First-principles data

formula  symmetry  theory  result
TlCuHfSe3  Cmcm  HSE06 under pressure (with r2SCAN's cells and pressures)  dE_g/d(ln V) (HSE06) 0.23 eV; derivative of the minimum direct HSE06 bandgap with respect to ln V 0.27 eV; absolute value of dE_g/d ln V in HSE06 0.23 eV
Na2K3Se4I  R-3m, #166  HSE06 under pressure (with r2SCAN+rVV10's cells and pressures)  dE_g/d(ln V) (HSE06) -0.06 eV; derivative of the minimum direct HSE06 bandgap with respect to ln V -0.06 eV